Q: What does GGA-PBEsol give for the band of the skeletal bend at C bonded to Mo and O (mixed with the skeletal bend at Mo bonded to five C and O; the highest in wavenumber of 4 such; one mode per cell) at the reacting site after the step Mo(CO)6 → Mo(CO)5* + CO on hydroxylated α-cristobalite SiO2(101) (single silanols, 4.9 OH/nm²) (in-plane cell area of 1.6 nm²) (remark: such values missed their lab check in r2SCAN+rVV10; the product may have lower forms)?
A: The harmonic wavenumber is 601 cm-1.

Q: What does rev-vdW-DF2 give for the band of the Sn-H stretch of SnH3 bonded to Ge (one mode per cell) at the reacting site after the step SnH4(g) → SnH3* + H* (at neighbouring atoms of two dimers in one row (bare Ge and bare Ge)) on clean Si(001)-2×1 (2.4 nm² cell) (remark: the product may have lower forms)?
A: The harmonic wavenumber is 1844 cm-1.